Simulation summary

| crystal | system | theory | remark | result |
|---|---|---|---|---|
| bare Ru(0001) | ordered monolayer of the thiol C12H23F3S (R-SH → RS* + ½ H2, R = 12,12,12-trifluorododecyl), 3.97 molecules per nm², 1 per cell | BEEF-vdW on rev-vdW-DF2 geometries | this kind of calculation missed its lab check; such changes were mostly too negative | work-function modification Δϕ due to the coating -0.70 eV |
| bare (0001)-oriented α-Al2O3 substrate | ordered monolayer of the amine C8H19N (R-NH2 → RNH2*, R = octyl), 2-molecule cell, 3.41 molecules/nm² | optB88-vdW on rev-vdW-DF2 geometries | this kind of calculation missed its lab check; such changes were mostly too negative | coating-induced vacuum level shift without band bending -2.43 eV |
| clean Cu2O(111) surface | ordered monolayer of the carboxylic acid C3H6O2 (R-COOH → RCOO* + H*, R = ethyl, H* on a surface anion), 1-molecule cell, 3.23 molecules/nm² | BEEF-vdW on rev-vdW-DF2 geometries | this kind of calculation missed its lab check; such changes were mostly too negative; a non-stoichiometric surface may be more stable; protons moved, so the layer isn't quite the equation's product; includes a rearrangement of the surface | coating-induced vacuum level shift without band bending -1.39 eV |
| unmodified tungsten (110) | ordered monolayer of the thiol C4H10S (R-SH → RS* + ½ H2, R = butyl), 1-molecule cell, 4.72 molecules/nm² | optB88-vdW on rev-vdW-DF2 geometries | this kind of calculation missed its lab check; such changes were mostly too negative; noisy by about 0.05 eV | work-function modification Δϕ due to the coating -1.95 eV |
| unmodified copper (111) | ordered monolayer of the thiol C12H23F3S (R-SH → RS* + ½ H2, R = 12,12,12-trifluorododecyl), 1-molecule cell, 3.04 molecules/nm² | BEEF-vdW on rev-vdW-DF2 geometries | this kind of calculation missed its lab check; without the metal adatoms that real thiolates bind; such changes were mostly too negative | work-function modification Δϕ due to the coating -0.13 eV |
| Si(111) with every atop Si site capped by one H atom | ordered monolayer of the alkyne C12H5F17 (Si-H* + R-C≡CH → Si-CH=CHR*, R = 1H,1H,2H,2H-perfluorodecyl), 1-molecule cell, 2.61 molecules/nm² | r²SCAN+rVV10 on rev-vdW-DF2 geometries | this kind of calculation missed its lab check; such changes were mostly too negative | coating-induced vacuum level shift without band bending 0.64 eV |
| anatase-type TiO2 with a clean exposed (101) plane | ordered monolayer of the sulfonic acid C6H6O3S (R-SO3H → RSO3* + H*, R = phenyl, H* on a surface anion), 2-molecule cell, 5.17 molecules/nm² | optB88-vdW on rev-vdW-DF2 geometries | this kind of calculation missed its lab check; such changes were mostly too negative | coating-induced vacuum level shift without band bending -1.35 eV |
| bare AlN(10-10) | ordered monolayer of the thiol C8H18S (R-SH → RS* + H*, R = octyl, H* on a surface anion), 3.24 molecules per nm², 1 per cell | rev-vdW-DF2 | this kind of calculation missed its lab check; such changes were mostly too negative | coating-induced vacuum level shift without band bending -0.90 eV |